Computed values

With DFT-r2SCAN, we obtain for Sc2GeO2 (I4/mmm) a cell parameter a of 3.538 Å, a c lattice constant of 12.74 Å, a density of 4.051 g/cm3, a mean NN distance of 2.302 Å and an average distance from Ge to its 20 nearest neighbors of 3.482 Å.
Calculations on Sn substituting for Sb in Sr2ZnSb2 (Ibam) (1-in-12 replacement) with DFT-r2SCAN yield a cell parameter a of 6.922 Å, a lattice parameter b of 13.63 Å, a c lattice constant of 6.785 Å, a doped-site bond distance d_avg, averaged over the 2 nearest neighbours of 2.699 Å and a relative change in volume per atom of 0.114 %.
With DFT-HSE06, we obtain for K substituting for Cs in CsLi2H3O3 (P21/m) (1-in-4 replacement) a cell parameter a of 6.252 Å, a lattice parameter b of 5.264 Å, a c lattice constant of 6.350 Å, a doped-site bond distance d_avg, averaged over the 28 nearest neighbours of 3.219 Å and a relative change in volume per atom of -4.665 %.
Calculations on SrCaU2O8 (P2/m) with DFT-PBEsol yield a cell parameter a of 6.429 Å, a lattice parameter b of 3.864 Å and a c lattice constant of 6.697 Å.
With DFT-r2SCAN, we obtain for N substituting for O in zinc blende BeO (1-in-27 replacement) a cell parameter a of 3.803 Å, a doped-site bond distance d_avg, averaged over the 4 nearest neighbours of 1.679 Å and a relative change in volume per atom of 0.593 %.
Calculations on Si substituting for P (site 2 of 3) in In7P3AsSb3 (Cm) (1-in-9 replacement) with DFT-r2SCAN yield a cell parameter a of 7.590 Å, a lattice parameter b of 4.382 Å, a c lattice constant of 25.46 Å, a doped-site bond distance d_avg, averaged over the 4 nearest neighbours of 2.600 Å and a relative change in volume per atom of 0.135 %.
Calculations on Hf4ZnGaN2 (P-6m2) with DFT-r2SCAN yield a cell parameter a of 3.217 Å and a c lattice constant of 13.78 Å.
With DFT-PBEsol, we obtain for Gd substituting for Ba in tetragonal BaO2 (I4/mmm) (1-in-8 replacement) a cell parameter a of 3.791 Å, a c lattice constant of 6.649 Å, a doped-site bond distance d_avg, averaged over the 10 nearest neighbours of 2.569 Å and a relative change in volume per atom of -0.638 %.
With DFT-r2SCAN, we obtain for Cl substituting for C in orthorhombic Mo2C (1-in-8 replacement) a cell parameter a of 4.733 Å, a lattice parameter b of 6.180 Å, a c lattice constant of 5.307 Å, a doped-site bond distance d_avg, averaged over the 6 nearest neighbours of 2.349 Å and a relative change in volume per atom of 3.918 %.
Calculations on HfPt2Se3Te3 (Cm) with r2SCAN+D3(BJ) yield a cell parameter a of 19.31 Å, a lattice parameter b of 3.857 Å and a c lattice constant of 6.135 Å.
Calculations on Ca6NiSb2 (P-62m) with DFT-r2SCAN yield a cell parameter a of 8.300 Å and a c lattice constant of 4.468 Å.
Calculations on RhCo4 (P-6m2) with DFT-PBEsol yield a cell parameter a of 2.538 Å and a c lattice constant of 20.14 Å.
With DFT-r2SCAN, we obtain for a two-dimensional (2D) nanosheet of As2Se3 a cell parameter a of 3.774 Å and a vertical height h between the lowest and highest atoms of 6.428 Å.
Calculations on CoCr2SSe3 (P1) with DFT-PBEsol yield a cell parameter a of 3.400 Å, a lattice parameter b of 5.983 Å and a c lattice constant of 6.330 Å.
Calculations on Zr substituting for Ti in Ta5Ti2C7 (R-3m) (dopant: Zr, 16.7%) with DFT-r2SCAN yield a cell parameter a of 3.145 Å, a c lattice constant of 53.89 Å, a doped-site bond distance d_avg, averaged over the 6 nearest neighbours of 2.272 Å and a relative change in volume per atom of 1.244 %.
Calculations on Zn substituting for Bi (next to 3 S) in Bi3Te2S (P-3m1) (1 in 18) with r2SCAN+D3(BJ) yield a cell parameter a of 4.280 Å, a c lattice constant of 23.98 Å, a doped-site bond distance d_avg, averaged over the 3 nearest neighbours of 2.330 Å and a relative change in volume per atom of -1.233 %.